{"compound": "cryolite (sodium aluminum hexafluoride)", "system": "gallium at the aluminum position (GaAl), 1 out of 4", "method": "PBE0", "computed largest gap near EF [eV]": 9.665, "computed energy gap between occupied and unoccupied states [eV]": 9.665}
{"compound": "Ti3Te5", "space_group": "P-1", "system": "phosphorus at the tellurium position (PTe) (site 4 of 5), 1 out of 20", "method": "GGA-PBEsol", "D(E) averaged from about 0.4 eV below to about 0.4 eV above EF [states/eV per atom]": 0.633}
{"compound": "ordered In0.75Al0.25As", "space_group": "R-3m", "system": "neutral aluminum-on-indium antisite defect (AlIn) (site 1 of 2), 32-atom host supercell", "method": "HSEsol", "D(E) averaged from about 0.4 eV below to about 0.4 eV above EF [states/eV per atom]": 0.400}
{"compound": "L12 VRh3", "system": "tungsten at the vanadium position (W_V), 1 out of 8", "method": "optB86b-vdW", "D(E) averaged from about 0.4 eV below to about 0.4 eV above EF [states/eV per atom]": 0.772}
{"compound": "Cd3Se2Te (010) surface", "space_group": "Imm2", "system": "13.2-Å-thick slab", "method": "HSE", "computed bandgap energy [eV]": 1.76}
{"compound": "SrAg2GaSn", "space_group": "I4mm", "system": "neutral strontium vacancy (VSr), 25-atom host supercell", "method": "r²SCAN", "average outward displacement of the defect's nearest neighbors [Å]": -0.004, "maximum change in position of a host atom [Å]": 0.252}
{"compound": "NbIrCo4", "space_group": "F-43m", "system": "neutral niobium vacancy (VNb), 24 atoms per supercell, pure elements as reference", "method": "r²SCAN", "E_f [eV]": 3.84}
{"compound": "TiNbAlC", "space_group": "P-3m1", "system": "Hf substituting for Ti, 1 in 8", "method": "r²SCAN", "remark": "doubtful", "energy of substitution [eV]": 0.14}
{"compound": "Ca3Ga2P4", "space_group": "C2/c", "method": "HSE", "average bond length from Ca to its 6 closest atoms [Å]": 3.007}
{"compound": "Ba2NF", "space_group": "R-3m", "method": "DFT-LDA", "computed bandgap energy [eV]": 0.99}
{"compound": "La2PtAs2", "space_group": "P6_3/mmc", "system": "phosphorus at the arsenic position (PAs) (6-fold site), 1 out of 12", "method": "GGA-PBEsol", "energy of substitution [eV]": -0.03}
{"compound": "Ge4SSe3", "system": "Te substituting for Se (site 1 of 2) in a sheet, 16.7% Te", "method": "HSE", "computed largest gap near EF [eV]": 1.295, "computed energy gap between occupied and unoccupied states [eV]": 1.295}